First-principles data

Crystal & Symmetry & Case & Method & Remark & Result \\
\hline
rhombohedral CoPd$_{3}$Pt$_{3}$ & R3m & spins ferromagnetic & BEEF-vdW & - & D(E) averaged from about 0.4 eV below to about 0.4 eV above E$_{F}$ 1.378 states/eV per atom; spin polarization near the Fermi level -18.25 %; maximum spin magnetic moment on a single atom 1.979 μB \\
monoclinic NbW$_{3}$Ni$_{4}$Ge$_{4}$ & Pm & +1.5% biaxial strain in the (001) plane & r²SCAN & - & D(E) averaged from about 0.4 eV below to about 0.4 eV above E$_{F}$ 0.436 states/eV per atom; E(ε) − E(0) 6.322 meV atom⁻¹; average in-plane normal stress (+ tensile, − compressive) 4.860 GPa \\
tetragonal MnAu$_{5}$Al & P4/mmm & - & r²SCAN & - & D(E) averaged from about 0.4 eV below to about 0.4 eV above E$_{F}$ 0.307 states/eV per atom; maximum spin magnetic moment on a single atom 4.508 μB \\
monoclinic NpSi$_{2}$ & C2/c & +2.4% uniaxial strain along [010] & DFT-LDA & - & D(E) averaged from about 0.4 eV below to about 0.4 eV above E$_{F}$ 1.960 states/eV per atom; maximum spin magnetic moment on a single atom 3.292 μB \\
orthorhombic Sr$_{4}$Pd$_{8}$Bi$_{3}$Sb & Fmm2 & +3% biaxial strain in the (010) plane & rev-vdW-DF2 & - & D(E) averaged from about 0.4 eV below to about 0.4 eV above E$_{F}$ 0.477 states/eV per atom \\
tetragonal Zr$_{4}$NiGe & P4/mcc & at 6 GPa & GGA-PBEsol & - & D(E) averaged from about 0.4 eV below to about 0.4 eV above E$_{F}$ 0.987 states/eV per atom \\
Ca3Cu2O4Cl2 & I4/mmm & +1% biaxial strain in the (100) plane & r²SCAN & - & D(E) averaged from about 0.4 eV below to about 0.4 eV above E$_{F}$ 0.142 states/eV per atom; E(ε) − E(0) 0.914 meV atom⁻¹; average in-plane normal stress (+ tensile, − compressive) 1.238 GPa \\
Cu10AlCo & P-62m & - & r²SCAN & - & D(E) averaged from about 0.4 eV below to about 0.4 eV above E$_{F}$ 0.446 states/eV per atom; spin polarization near the Fermi level -36.33 %; maximum spin magnetic moment on a single atom 1.950 μB \\
VCrP & P-31m & - & r2SCAN+rVV10 & - & D(E) averaged from about 0.4 eV below to about 0.4 eV above E$_{F}$ 0.540 states/eV per atom \\
CdCrRh4Ga2 & P4/mmm & - & HSE & doubtful: the average over energy may be far from the value at the Fermi level itself, and can even change the other way & D(E) averaged from about 0.4 eV below to about 0.4 eV above E$_{F}$ 0.252 states/eV per atom \\
monoclinic TaRuCu$_{3}$Pt & Cm & Cm order with 33% unlike pairs & GGA-PBEsol & - & D(E) averaged from about 0.4 eV below to about 0.4 eV above E$_{F}$ 0.653 states/eV per atom; configurational energy (R3m ordering taken as zero) 16.59 meV atom⁻¹ \\
orthorhombic Sc$_{2}$Ti$_{2}$BiSb & Cmcm & - & r2SCAN+SOC & - & D(E) averaged from about 0.4 eV below to about 0.4 eV above E$_{F}$ 1.067 states/eV per atom \\
monoclinic Hf$_{5}$PbSe$_{8}$ & C2/m & - & BEEF-vdW & - & D(E) averaged from about 0.4 eV below to about 0.4 eV above E$_{F}$ 0.462 states/eV per atom \\
monoclinic CeY$_{3}$Rh$_{4}$P$_{4}$ & C2 & +2% biaxial strain in the (001) plane & r2SCAN+rVV10 & doubtful: the average over energy may be far from the value at the Fermi level itself, and can even change the other way & D(E) averaged from about 0.4 eV below to about 0.4 eV above E$_{F}$ 0.858 states/eV per atom \\
orthorhombic MgFePdPt & Pmma & Pmma order with 100% unlike pairs & GGA-PBEsol & - & D(E) averaged from about 0.4 eV below to about 0.4 eV above E$_{F}$ 0.683 states/eV per atom; spin polarization near the Fermi level -60.49 %; maximum spin magnetic moment on a single atom 3.044 μB; configurational energy (Pmmm ordering taken as zero) -5.151 meV atom⁻¹ \\
FeCoB2 & P21/m & P21/m order with 40% unlike pairs & GGA-PBEsol & - & D(E) averaged from about 0.4 eV below to about 0.4 eV above E$_{F}$ 0.715 states/eV per atom; spin polarization near the Fermi level -29.63 %; maximum spin magnetic moment on a single atom 0.588 μB; configurational energy (Amm2 ordering taken as zero) 6.127 meV atom⁻¹ \\